Simulation summary

Q: What does one-shot HSE06 on r2SCAN+rVV10 orbitals and geometries give for the 8-cation-layer α-Al2O3(01-12) slab (corundum, R-3c) in vacuum (both surfaces with 1 × (2 F in place of one O) per 24 Å² cell each, indexed to a 4.8 Å × 4.8 Å × 13.0 Å cell) (remark: not checked against measurements)?
A: The surface formation energy (mean of both faces, relative to the crystal and free HF and H2O at 0 K) is 0.58 J m-2, the energy relative to the bulk α (corundum, R-3c) phase and free HF and H2O at 0 K is 110.9 meV per cation, the substitution energy per O replaced with 2 F, relative to the clean slab, with HF as reactant and H2O as by-product (negative if exothermic) is -1.846 eV and the Δ(E_vac − E_VBM) relative to the bare film (bulk VBM, mean of the two faces) is 2.63 eV.

Task: estimate the r²SCAN result for Y-substituted wurtzite Zn0.67Mg0.33O (cation-site fraction 12.5%) with compensating cation vacancies (cation-site fraction 6.25%) (zero external stress, random alloy modelled by one Zn23Mg16Y6O48 SQS, no domain walls) (remark: the same calculation in r2SCAN+rVV10 missed its lab check).
Answer: clamped-film piezoelectric coefficient d33,f along c 11.07 pm/V

Task: estimate the HSE06 on r2SCAN geometries result for an O atom (bonded to 1 In, 2 Ga and 1 Zn; 2.91 Å from the defect) at an O vacancy (charge 0; the missing O was bonded to 2 In, 1 Ga and 1 Zn; nearest metals Ga at 1.5 Å, Zn at 1.8 Å, In at 2.0 Å, In at 2.5 Å and Zn at 3.3 Å) in a-InGaZnO4 cooled at a rate of 3 × 10¹² K/s (remark: such values missed their lab check; a learned potential made the glass).
Answer: C_Q(¹⁷O) 3.25 MHz

Q: What does r2SCAN ΔSCF on HSE06 geometries give for an O atom (bonded to 2 Hf at 2.06 to 2.11 Å and 1 Zr at 2.14 Å; 2.7 Å from the defect's centre; 5.7 Å into the orthorhombic Hf0.5Zr0.5O2 from the interface) at an O vacancy (charge +1; spin moment 1 μB; 3.0 Å into the orthorhombic Hf0.5Zr0.5O2 from the interface) in a stack of interface model of orthorhombic Hf0.5Zr0.5O2(100) on a-SiO2 (remark: atoms' shifts narrowly missed their lab check; one small model of the interface; the alloy is an ordered stand-in; the mean of any spin-split line)?
A: The O 1s core-level shift relative to the same atom in the defect-free structure is 0.15 eV.

Q: What does r²SCAN give for aluminum nitride (AlN) in P6_3mc, hexagonal (wurtzite phase, under pure shear stress on the (10-10) plane in the [0001] direction) (remark: past the first instability in r2SCAN)?
A: The effective elastic constant of the slowest sound wave at shear strain γ = 28% is -4.4 GPa.

Q: What does G₀W₀@r2SCAN + r2SCAN relaxation energies give for Al_i in alpha-Si3N4 (remark: a lower state may be missing; an unsure finite-size correction; the host's gap may be too narrow; not converged with the cell's size; not checked against measurements)?
A: The trap level E_t − E_v (+3/+2) is 2.19 eV.

Task: estimate the r²SCAN result for an O atom (bonded to 2 In, 1 Ga and 2 Zn; to 2 In, 1 Ga and 1 Zn without the defect; 2.86 Å from the defect) at interstitial H (charge -1; as H on metal; nearest metals Ga at 1.6 Å, Zn at 2.1 Å, In at 3.1 Å, Zn at 3.2 Å and In at 3.3 Å) in amorphous indium gallium zinc oxide with an atomic ratio of In:Ga:Zn = 3:1:2 (remark: not checked against measurements; a learned potential made the glass; usually not the lowest form at this charge; includes a lasting rearrangement of the glass; without the cell's charged background, about 0.2 eV higher per unit of positive charge; with the core hole its sign may differ).
Answer: initial-state O 1s core-level shift (CLS) from the mean O binding energy in the defect-free film 0.24 eV and change in the atom's initial-state O 1s binding energy on introducing the defect -0.15 eV

Task: estimate the ωB97M-V/SMD//B3LYP-D4 result for the aqueous reaction CH3C(O)OOH + H14Si9 (SMILES [SiH2]1[SiH]2[SiH2][SiH]3[SiH2][SiH]1[SiH2][SiH]3[SiH2]2) → CH3COOH + H14OSi9 (SMILES O1[SiH]2[SiH2][SiH]3[SiH2][SiH]1[SiH2][SiH]([SiH2]2)[SiH2]3) (un-ionized molecules at 1 M in pure water, without explicit solvation) (remark: checked against only a few measurements).
Answer: Gibbs free energy of reaction at 25 °C -473.5 kJ mol⁻¹ and ΔE_elec of reaction -480.5 kJ mol⁻¹

Task: estimate the HSE06-D3(BJ)//r2SCAN+rVV10 result for the reaction SnCl4(g) + H* → SnCl3* + HCl(g) (exchange with a surface group; the two bonds swap partners) at a surface Ge atom next to Si on H/Si(001)-(2×1) (2.36 nm² surface cell) (remark: not checked against measurements).
Answer: adsorption energy prior to reaction, negative for binding -0.55 eV, energy change on going from the separated reactants to the separated products -0.79 eV, reaction energy excluding product desorption (separated reactants to adsorbed products) -1.07 eV and desorption energy of the gaseous product 0.28 eV

Task: estimate the PBEsol result for P substituting for Cu at the coincidence interface of Al-terminated θ-CuAl2(001) with TiN(001) (solute coverage 1 atom per 0.72 nm², 1:4 coincidence cell, 0° rotation, TiN strained 0.3% and 0.3%) (remark: not checked against measurements; an idealized interface, with no sites tried inside the TiN; the solute relaxes over 1 Å off that site).
Answer: E_seg at the most stable segregation site, relative to a substitutional site in bulk CuAl2 (negative if bound) 0.19 eV

Q: What does harmonic transition-state theory on RPBE//rev-vdW-DF2 give for the Langmuir–Hinshelwood step TaI4(ad) + Al(CH3CH(CH2)CH3)3I(ad) → Ta(CH3CH(CH2)CH3)I4(ad) + Al(CH3CH(CH2)CH3)2I(ad) on Al-terminated Al3Ta(110) (remark: a lower path, on which other bonds change too, may exist; further bonds break past the saddle)?
A: The log10(k_f/s⁻¹) at 200 °C, per site at unit coverages is -19.0, the log10(k_f/s⁻¹) at 300 °C, per site at unit coverages is -13.6, the log10(k_f/s⁻¹) at 400 °C, per site at unit coverages is -9.8 and the base-10 logarithm of the per-site reverse rate constant in s⁻¹ at 300 °C and unit coverages is -2.0.

Task: estimate the r2SCAN + T-matrix and Boltzmann transport result for In on Hf's site in monoclinic HfO2 in P21/c (charge -1, no free-carrier scattering, 1e20 defects/cm³, averaged over directions) (remark: this method missed its lab check on dopants that give free carriers; the defect's scattering is probably a little low; the host's anharmonic force constants fit less well than usual).
Answer: reduction in lattice thermal conductivity at 300 K 4.8 % and excess thermal resistivity at 300 K 3.8 m K/kW

Task: estimate the r2SCAN+rVV10//rev-vdW-DF2 result for the reaction CH3C(CH2)NCCHN* → CH3C(CH)NCCHN* + H* on Al/Co-terminated CoAl(110) (remark: the same calculation in rev-vdW-DF2 missed its lab check; the slab's lower magnetic state isn't used).
Answer: activation barrier relative to the adsorbed reactant 0.24 eV

Q: What does RPBE ΔSCF on r2SCAN+rVV10 geometries give for an Ir atom (bonded to 9 C) of gaseous (1,3-cyclohexadiene)(methylcyclopentadienyl)iridium (Ir(MeCp)(chd)) (isolated molecule) (remark: its lab check passed, but lacked some of these elements; its calibration, in a metal, may not carry over; less sure for a transition metal in a compound)?
A: The vacuum-referenced Ir 4f7/2 core-level binding energy calibrated against one experimental peak is 66.52 eV.

Q: What does r2SCAN+rVV10 give for a Cl atom (in AlCl2; bonded to Al, and to Ir of the surface) of the adsorbed product of the step AlCl3 → AlCl2* + Cl* on bare Ir(111) surface (surface coverage 0.98 nm⁻²) (remark: the product may have lower forms)?
A: The chlorine–aluminum bond length is 2.24 Å, the interatomic distance of the Cl-Ir bond (adsorbate to substrate) is 2.49 Å and the vertical distance above the highest heavy atom of the adsorbate-free surface is 2.6 Å.

Task: estimate the LAK + Boltzmann transport with a constant mean free path result for ullmannite (NiSbS) (r2SCAN-optimized geometry) (remark: the same calculation in r2SCAN missed its lab check; the mean Hall coefficient's sign depends on the scattering that is assumed; may not be converged).
Answer: ordinary Hall coefficient for ω_cτ ≪ 1 at 295 K (R_H < 0 for electrons) 4.92 ×10⁻¹⁰ m³/C

Q: What does r2SCAN ΔSCF on r2SCAN+rVV10 geometries give for a surface W atom (bonded to 10 W, and to Cl and Mo of the adsorbate; level with the adsorbate-free surface's top heavy atom; one of 2 alike) beside reacted MoO2Cl2 (split into ClMoO2 (on W) and Cl (on W)) on bare W(110) surface (surface coverage 0.88 nm⁻²) (remark: its lab check passed, but had no case like this; other products may be lower)?
A: The tungsten 4f7/2 electron binding energy below the Fermi level after calibration against a single experimental peak is 31.14 eV, the W 4f7/2 relative binding energy (substrate line set to zero) is -0.25 eV, the W 4f7/2 BE shift from the substrate line (initial-state part only) is -0.12 eV and the final-state term of ΔE_B(W 4f7/2) relative to the substrate peak is -0.13 eV.

Task: estimate the r2SCAN+SOC + Boltzmann transport with a constant relaxation time result for intermetallic Lu3NiGa5 in P-62m, hexagonal (r2SCAN-optimized geometry) (remark: the same calculation in r2SCAN missed its lab check on Hall coefficients for a constant mean free path; the mean Hall coefficient's sign depends on the scattering that is assumed).
Answer: initial slope dρ_H/dB of the ordinary Hall resistivity for B ∥ a at 295 K (negative if electron-like) 6.32 ×10⁻¹⁰ m³/C, low-field ordinary Hall coefficient R_H at 295 K for B ∥ c -1.23 ×10⁻¹⁰ m³/C and 295 K ordinary Hall coeff. (low field, avg. over directions, − for electrons, + for holes) 3.80 ×10⁻¹⁰ m³/C

Task: estimate the HSE06 result for O_i in rutile SnO2 in P4_2/mnm, tetragonal (charge +1, spin 1/2, about C1 symmetry, nucleus: Sn with 7 O at 1.94 to 2.34 Å, 2.28 Å from the atom with the most spin) (remark: the isotropic part lacks core polarization).
Answer: Fermi contact term of the ¹¹⁹Sn hyperfine interaction -7.86 MHz and ¹¹⁹Sn dipolar hyperfine coupling T (A∥ = a_iso + 2T) 0.40 MHz

Q: What does ωB97X-D3(BJ) give for gaseous TiClBr3 (name: tribromochlorotitanium)?
A: The distance between Ti and Cl is 2.153 Å, the distance between the central Ti atom and a coordinating Br atom is 2.299 Å, the ∠Br–Ti–Br is 109 ° and the ∠Br–Ti–Cl is 110 °.

Q: What does PBE0-D3(BJ) on r2SCAN+rVV10 geometries give for one He atom in ordinary-density a-SiO2 constructed with a bond-switching algorithm (lowest-energy solute site in one amorphous cell, centred 3.05 Å from the nearest atom of the solute-free host, minimum solute–host separation r(He–O) = 3.06 Å) (remark: not checked against measurements; the glass is a bond-switching model)?
A: The energy of solution from the gas phase (negative if energetically favourable) is -0.05 eV.

Q: What does LAK + Boltzmann transport with a constant relaxation time give for titanium palladium germanide (TiPdGe) in Pnma, orthorhombic (after r2SCAN structural relaxation, unit cell with b < a < c) (remark: the same calculation in r2SCAN missed its lab check on Hall coefficients for a constant mean free path; its Fermi surface is small, so slight doping could change this greatly)?
A: The initial slope dρ_H/dB of the ordinary Hall resistivity for B ∥ a at 295 K (negative if electron-like) is -4.23 ×10⁻¹⁰ m³/C, the ordinary Hall effect (OHE) coefficient in a weak b-axis magnetic field at 295 K (negative for electrons) is 68.4 ×10⁻¹⁰ m³/C, the low-field ordinary Hall coefficient R_H at 295 K for B ∥ c is 18.7 ×10⁻¹⁰ m³/C and the 295 K ordinary Hall coeff. (low field, avg. over directions, − for electrons, + for holes) is 27.6 ×10⁻¹⁰ m³/C.

Task: estimate the PBE0-D3(BJ)//ωB97X-D3(BJ) result for the gas-phase dissociation AsH(vinyl) → As(vinyl) + H (remark: not checked against measurements).
Answer: bond dissociation energy D_0 2.85 eV

Q: What does transition-state theory on rev-vdW-DF2//r2SCAN+rVV10 (no better than guessing on published processes) give for the initial uptake of MoCl5 after the inhibitor aniline (100 Pa; a layer with a one-molecule gap in each cell wherever it stays) on bare Mo(110) versus dried amorphous SiO2, with strained, exposed Si and 1.4 free OH per nm² (precursor gas at 10 Pa) (remark: this method missed its lab check on sticking probabilities; first steps on ideal surfaces, not a film's selectivity; one patch of a glass that a learned potential made; the limits are for a further step that takes 1 s or no time; the slab has a lower form; this approach missed its lab check on selectivity; uptake on Mo(110) may be too high; uptake on dried SiO2 is rough)?
A: The lower limit of log10 of the uptake rate on Mo(110) over that on dried SiO2 (550 °C) is 0.0 and the upper limit of log10 of the uptake rate on Mo(110) over that on dried SiO2 (550 °C) is 1.6.

Q: What does B2GP-PLYP-D3(BJ)//ωB97X-D3(BJ) give for the reaction ZnS(g) → Zn(g) + S(g) (remark: not checked against measurements)?
A: The bond dissociation energy D_0 is 1.35 eV.

Q: What does r²SCAN give for Ru5Si3 in Pbam (r2SCAN structure, axes c < a < b)?
A: The Fermi velocity averaged over the Fermi surface is 2.98 ×10⁵ m/s.

Q: What does r2SCAN ΔSCF give for an O atom (neighbours Zn at 1.94 Å (which has 5 O), In at 2.08 Å (6 O), In at 2.13 Å (4 O); 2.72 Å from the defect) at an O vacancy holding one H (charge -1; as H on metal; the missing O was bonded to 2 In and 2 Zn; nearest metals In at 2.1 Å, Zn at 2.2 Å, Zn at 2.3 Å, In at 2.4 Å and In at 2.8 Å) in amorphous indium gallium zinc oxide with an atomic ratio of In:Ga:Zn = 4:2:3 (remark: not checked against measurements; a learned potential made the glass; it may ionize in a larger cell; metals trap two of the electrons, and in HSE06 such forms are almost never as stable as charge +1; without the cell's charged background, about 0.2 eV higher per unit of positive charge)?
A: The ΔBE(O 1s) relative to the O mean in the defect-free film is -1.16 eV.

Task: estimate the r2SCAN on r2SCAN+rVV10 geometries result for the 180° domain boundary on (11-20) in wurtzite Al0.333Ga0.667N (armchair inversion domain boundary, single random configuration of 240 sites) (remark: not checked against measurements).
Answer: domain-wall energy 351 mJ/m² and mean barrier for uniform one-step translation of the domain wall without kinks or nuclei 343 mJ/m²

Task: estimate the r2SCAN+SOC + Boltzmann transport with a constant relaxation time result for intermetallic SrIrIn4 in Pmma, orthorhombic (relaxed using the r2SCAN functional, b the shortest axis and a the longest) (remark: the same calculation in r2SCAN missed its lab check on Hall coefficients for a constant mean free path).
Answer: initial slope dρ_H/dB of the ordinary Hall resistivity for B ∥ a at 295 K (negative if electron-like) 10.7 ×10⁻¹⁰ m³/C, ordinary Hall effect (OHE) coefficient in a weak b-axis magnetic field at 295 K (negative for electrons) 14.5 ×10⁻¹⁰ m³/C, low-field ordinary Hall coefficient R_H at 295 K for B ∥ c 7.01 ×10⁻¹⁰ m³/C and 295 K ordinary Hall coeff. (low field, avg. over directions, − for electrons, + for holes) 10.7 ×10⁻¹⁰ m³/C

Q: What does PBE0-D3(BJ)//ωB97X-D3(BJ) give for I⁻ formation from gaseous VI2 by electron-induced ion-pair dissociation, leaving VI⁺ (remark: not checked against measurements)?
A: The 0 K thermochemical threshold energy is 7.58 eV.

Task: estimate the r2SCAN+rVV10 result for the etch step (*Si)SiF3 + F(g) → *Si• + SiF4(g) (F• breaking the last Si-Si back bond; once the site has reacted with 2 HF) on Si(110) with one H bonded to every outermost Si atom (1.25 nm² surface cell).
Answer: difference in zero-point vibrational energy between the separated products and the separated reactants 0.05 eV

Q: What does HSE06 give for V_Si in 4H-SiC in P6_3mc, hexagonal (4H polytype, charge -1, spin 3/2, on the hexagonal site of Si, about C3v symmetry, nucleus: C with 4 Si at 1.88 to 1.91 Å, 2.96 Å from the atom with the most spin, mean of 6 alike)?
A: The carbon-13 contact hyperfine coupling is 4.27 MHz, the dipolar ¹³C hyperfine coupling constant T (A∥ = a_iso + 2T) is 1.36 MHz, the Voronoi atomic spin population ρ is 0.035 electrons, the spin-up minus spin-down s occupation in the atom's PAW sphere is 0.002 electrons and the N_p↑ − N_p↓ in the atom's PAW sphere is 0.020 electrons.